- Sc5Ni2Sb (I4/mcm): PBEsol ρ 5.01 g/cm^3, energy relative to competing phases 9 meV/atom, electronic density of states at the Fermi level N(EF) 0.94 per eV per atom
- RuSe2 (Pnnm): r²SCAN+rVV10 ρ 7.87 g/cm^3, cohesive energy (E_coh) 4.56 eV per atom; vs lab value: RuSe2 (Pa-3): cohesive energy = 4.59 eV per atom (heats of formation); RuSe2 (pyrite, Pa-3): density = 8.25 g/cm³
- V2FeIr (P4_2/mmc): r²SCAN ρ 10.99 g/cm^3, energy relative to competing phases 56 meV/atom, cohesive energy (E_coh) 5.66 eV per atom, electronic density of states at the Fermi level N(EF) 0.52 per eV per atom
- KTiTe2 (P2/c): r²SCAN ρ 4.68 g/cm^3, cohesive energy (E_coh) 3.55 eV per atom
- Sr2TiSiO6 (P2_1/m), NM calculation: r²SCAN ρ 4.50 g/cm^3, cohesive energy (E_coh) 6.27 eV per atom
- W2O5 (Cmcm): r²SCAN+U ρ 6.32 g/cm^3, energy relative to competing phases 239 meV/atom
- TaMo2C2 (Cmc21): r²SCAN ρ 11.03 g/cm^3, energy relative to competing phases 17 meV/atom, cohesive energy (E_coh) 7.23 eV per atom, electronic density of states at the Fermi level N(EF) 0.40 per eV per atom
- Sc2MgFeRh2 (P-3m1): PBEsol ρ 6.78 g/cm^3, energy relative to competing phases 187 meV/atom, electronic density of states at the Fermi level N(EF) 1.06 per eV per atom
- SrTiO2(TeO3) (P-1): r²SCAN ρ 4.92 g/cm^3, cohesive energy (E_coh) 5.41 eV per atom
- Ti3S4F (C2/m): r²SCAN+rVV10 ρ 3.61 g/cm^3, energy relative to competing phases 106 meV/atom, cohesive energy (E_coh) 5.39 eV per atom, electronic density of states at the Fermi level N(EF) 0.49 per eV per atom
- ZrSnSiO6 (Pmna): r²SCAN+rVV10 ρ 5.50 g/cm^3, energy relative to competing phases 46 meV/atom, cohesive energy (E_coh) 6.41 eV per atom
- FeGeTe3 (Pca2_1): r²SCAN+rVV10 ρ 7.14 g/cm^3, energy relative to competing phases 71 meV/atom, cohesive energy (E_coh) 3.32 eV per atom, electronic density of states at the Fermi level N(EF) 0.03 per eV per atom
- Mg3RuO5 (C2/m), no spin: r²SCAN ρ 4.49 g/cm^3, cohesive energy (E_coh) 5.09 eV per atom, electronic density of states at the Fermi level N(EF) 0.646 per eV per atom
- RuNF2 (C2/c): r²SCAN+rVV10 ρ 5.59 g/cm^3, energy relative to competing phases -55 meV/atom, cohesive energy (E_coh) 4.63 eV per atom, electronic density of states at the Fermi level N(EF) 0.25 per eV per atom
- Ag5SbPON (P1): r²SCAN+rVV10 ρ 7.90 g/cm^3, electronic density of states at the Fermi level N(EF) 0.17 per eV per atom
- Sc3RhB2 (Pmmm): r²SCAN ρ 4.90 g/cm^3, energy relative to competing phases 59 meV/atom, cohesive energy (E_coh) 5.75 eV per atom, electronic density of states at the Fermi level N(EF) 0.38 per eV per atom
- B2 ScAl (Pm-3m): r²SCAN ρ 3.12 g/cm^3, cohesive energy (E_coh) 4.28 eV per atom, electronic density of states at the Fermi level N(EF) 0.36 per eV per atom
- BaSnNbN3 (Pna2_1): r²SCAN ρ 5.53 g/cm^3, energy relative to competing phases -14 meV/atom, cohesive energy (E_coh) 5.25 eV per atom
- In2Ge3N4 (P21/m): r²SCAN ρ 5.93 g/cm^3, energy relative to competing phases 38 meV/atom, cohesive energy (E_coh) 4.04 eV per atom, electronic density of states at the Fermi level N(EF) 0.11 per eV per atom
- RuWO4N (Cmmm): r²SCAN+rVV10 ρ 6.45 g/cm^3, energy relative to competing phases 295 meV/atom, cohesive energy (E_coh) 5.78 eV per atom, electronic density of states at the Fermi level N(EF) 0.13 per eV per atom
- SrRhAl (Pnma): r²SCAN ρ 5.42 g/cm^3, energy relative to competing phases 214 meV/atom, cohesive energy (E_coh) 4.17 eV per atom, electronic density of states at the Fermi level N(EF) 0.47 per eV per atom
- CoSnSi2 (P4/mbm): r²SCAN ρ 6.25 g/cm^3, energy relative to competing phases 349 meV/atom, cohesive energy (E_coh) 4.28 eV per atom, electronic density of states at the Fermi level N(EF) 0.36 per eV per atom
- Ga4Si (I41/a): r²SCAN ρ 5.41 g/cm^3, energy relative to competing phases 227 meV/atom, cohesive energy (E_coh) 2.98 eV per atom, electronic density of states at the Fermi level N(EF) 0.25 per eV per atom
- Pt3C (C2/m): r²SCAN ρ 17.53 g/cm^3, energy relative to competing phases 63 meV/atom, cohesive energy (E_coh) 6.10 eV per atom, electronic density of states at the Fermi level N(EF) 1.29 per eV per atom